DFT results

| crystal | symmetry | system | theory | remark | result |
|---|---|---|---|---|---|
| alpha-quartz silicon(IV) oxide | P3₂21 | uniaxial ε_[0001] = +2.25%, ε⊥ = 0 | non-SCC DFTB (tight binding) | - | strain energy Es 1.311 meV/atom; axial stress under uniaxial loading (tensile positive) 1.515 GPa |
| RhNiAl₂ | P4/mmm | under uniaxial strain of -1.2% in the [001] direction | GGA-PBEsol | - | mean atomic volume 12 Å^3/atom |
| dibismuth triselenide | - | isolated sheet | r²SCAN | - | E_vac − E_VBM 6.2 eV |
| SnPb2S3 | Immm | - | LAK | - | mean atomic volume 28 Å^3/atom |
| PbSiCSn | P3m1 | - | rev-vdW-DF2 | doubtful: it includes the strain energy of another functional's geometry | formation energy 0.4 eV atom⁻¹ |
| TiWIr3Ni3 | Pmm2 | - | GGA-PBE | - | mean atomic volume 13 Å^3/atom |
| TaNbSe2S2I4 | - | sheet, +1.5% uniaxial strain in its plane, at right angles to a shortest lattice vector | HSE06@PBE | - | E_vac − E_VBM 5.4 eV |
| Mn3Ni5 | Im-3m | - | MEAM (force field) | without LO-TO splitting | highest optical phonon frequency at Γ 316 cm^-1 |